## bare m-HfO2(001) surface, surface O atom (bonded to 2 Hf, and to Si of the adsorbate; 0.5 Å below the adsorbate-free surface's top heavy atom) beside intact adsorbed Si(OEt)4, coverage 0.95 × 10¹⁴ cm⁻²
PBEsol ΔSCF on r2SCAN+rVV10 geometries results
remark: its lab check passed, but had no case like this; the surface is metastable, as it has a lower form; partly dissociated, with a bond stretched by over 18%; at best metastable, as a reacted form is lower
EB(O 1s) (adsorbate-free surface E_vac = 0, calibrated to one experimental line): 536.47 eV
EB(O 1s) − EB(substrate O 1s): 0.28 eV

## AlN(10-10), with one OH on each top Al and one H on each top N, surface O atom (bonded to Al, and to Hf of the adsorbate; level with the adsorbate-free surface's top heavy atom) beside reacted Hf(NMe2)4 (split into C6H18HfN3 (on O) and C2H7N (with H from the slab, with no bond to the surface)), coverage 1.08 per nm²
HSE06 ΔSCF on r2SCAN+rVV10 geometries results
remark: its lab check passed, but had no case like this; the surface is metastable, as it has a lower form; other products may be lower
EB(O 1s) (adsorbate-free surface E_vac = 0, calibrated to one experimental line): 534.03 eV

## surface-hydroxylated (0001) α-Al2O3 (areal density of bridging OH = 15.3 nm⁻²), O atom (in Cl3HOW; bonded to H and W; accepting an H bond from O) of the adsorbed product of the step O-WCl4* + H2O → O-WCl3(OH)* + HCl (earlier: WCl5 binds at O-H and loses Cl as HCl), coverage 0.73 × 10¹⁴ cm⁻²
PBEsol ΔSCF on r2SCAN+rVV10 geometries results
remark: its lab check passed, but had no case like this; the product may have lower forms
EB(O 1s) (adsorbate-free surface E_vac = 0, calibrated to one experimental line): 535.56 eV
EB(O 1s) − EB(substrate O 1s): 1.22 eV

## m-HfO2(010) between two W(110) contacts (5.6 extra O/nm²), O atom (bonded to 2 Hf at 1.95 to 1.99 Å and 1 W at 2.15 Å; 2.0 Å from the defect's centre; 2.2 Å into the monoclinic HfO2(010) from the electrode's outer plane) at an O vacancy (3.9 Å into the monoclinic HfO2(010) from the electrode's outer plane) in a stack
r2SCAN ΔSCF results
remark: atoms' shifts narrowly missed their lab check; one small model of the interface; includes a wider rearrangement of the stack; the oxide's binding energies are probably too high
O 1s core-electron binding energy (CEBE) from the Fermi level, with one-line calibration to experiment: 530.79 eV

## fluorinated wurtzite ZnO(10-10) slab, 11.9 F per nm², surface O atom (bonded to 4 Zn; 1.5 Å below the adsorbate-free surface's top heavy atom) beside reacted SiHCl3 (split into Cl2HSi (on O) and Cl (on Zn)), coverage 0.75 × 10¹⁴ cm⁻²
r2SCAN ΔSCF on r2SCAN+rVV10 geometries results
remark: its lab check passed, but had no case like this; the surface is metastable, as it has a lower form; other products may be lower
EB(O 1s) (adsorbate-free surface E_vac = 0, calibrated to one experimental line): 537.42 eV
EB(O 1s) − EB(substrate O 1s): 0.25 eV
initial-state contribution to the O 1s core-level shift relative to the substrate peak: -0.06 eV
final-state (screening) contribution to the O 1s binding energy shift from the substrate line: 0.31 eV

## (101) face of alpha-cristobalite SiO2 carrying 4.9 hydroxyls per square nanometre as single silanols, O atom (in C7H9O3Ru; bonded to 2 O) of the adsorbed product of the step O-Ru(EtCp)* + O3 → O-Ru(EtCpO3)* (earlier: Ru(EtCp)(dmpd) binds at O-H and loses dmpd as Hdmpd; dmpd = 2,4-dimethylpentadienyl), coverage 0.61 × 10¹⁴ cm⁻²
r2SCAN ΔSCF on r2SCAN+rVV10 geometries results
remark: its lab check passed, but had no case like this; the product may have lower forms; less sure, as electrons probably drifted into a level that the hole pulls down
EB(O 1s) (adsorbate-free surface E_vac = 0, calibrated to one experimental line): 540.17 eV
EB(O 1s) − EB(substrate O 1s): 2.20 eV
final-state (screening) contribution to the O 1s binding energy shift from the substrate line: -0.65 eV

## hydroxylated bixbyite Y2O3(111), with 3.1 bridging OH per nm², O atom (in C5HF6O2; bonded to C, and to Y of the surface; one of 2 alike) of reacted hexafluoroacetylacetone (enol) (split into C5HF6O2 (on Y) and H (on O)), coverage 0.52 per nm²
r2SCAN ΔSCF on r2SCAN+rVV10 geometries results
remark: its lab check passed, but had no case like this; other products may be lower; less sure, as electrons probably drifted into a level that the hole pulls down
EB(O 1s) (adsorbate-free surface E_vac = 0, calibrated to one experimental line): 536.23 eV
EB(O 1s) − EB(substrate O 1s): 3.34 eV
final-state (screening) contribution to the O 1s binding energy shift from the substrate line: 0.81 eV

## Si0.5Ge0.5(100) surface with OH bound to the Si atom and H to the Ge atom of each dimer, on alternating sides of the row, O atom (bonded to Si and Ge of the surface) of reacted RuO4 (split into O2Ru (on Ge and Si), O (on Si) and O (on Ge and Si)), coverage 0.82 × 10¹⁴ cm⁻²
HSE06 ΔSCF on r2SCAN+rVV10 geometries results
remark: its lab check passed, but had no case like this; one random arrangement of the alloy; other products may be lower
EB(O 1s) (adsorbate-free surface E_vac = 0, calibrated to one experimental line): 534.89 eV

## amorphous Al2O3 between TiN(001) electrodes, O atom (bonded to 3 Al at 1.77 to 1.87 Å; 3.3 Å from the defect's centre; 5.4 Å into the amorphous Al2O3 from the electrode's outer plane) at an O vacancy (2.2 Å into the amorphous Al2O3 from the electrode's outer plane) in a stack
r2SCAN ΔSCF results
remark: atoms' shifts narrowly missed their lab check; one small model of the interface; the stack has a lower, rebuilt form; the oxide's binding energies are probably too high
O 1s core-electron binding energy (CEBE) from the Fermi level, with one-line calibration to experiment: 532.56 eV

## hydroxylated (-111) surface of monoclinic ZrO2 with 4.5 bridging OH groups per nm², surface O atom (bonded to H and Zr, and to Zr of the adsorbate; 0.4 Å above the adsorbate-free surface's top heavy atom) beside the adsorbed product of the step O-H* + ZrBr4 → O-ZrBr3* + HBr, coverage 0.75 × 10¹⁴ cm⁻²
HSE06 ΔSCF on r2SCAN+rVV10 geometries results
remark: its lab check passed, but had no case like this; the product may have lower forms
EB(O 1s) (adsorbate-free surface E_vac = 0, calibrated to one experimental line): 536.35 eV
EB(O 1s) − EB(substrate O 1s): 1.72 eV

## amorphous InGaZnO4 with 6.9 OH per nm², O atom (in C5H14NOSn; bonded to H and Sn; donating an H bond to O) of the adsorbed product of the step O-Sn(iPr)(NMe2)2* + H2O → O-Sn(iPr)(NMe2)(OH)* + HNMe2 (earlier: Sn(iPr)(NMe2)3 binds at O-H and loses NMe2 as HNMe2), coverage 0.86 per nm²
PBEsol ΔSCF on r2SCAN+rVV10 geometries results
remark: its lab check passed, but had no case like this; one small patch, and a learned potential made the glass; the surface is metastable, as it has a lower form; the product may have lower forms
EB(O 1s) (adsorbate-free surface E_vac = 0, calibrated to one experimental line): 535.52 eV
EB(O 1s) − EB(substrate O 1s): 0.87 eV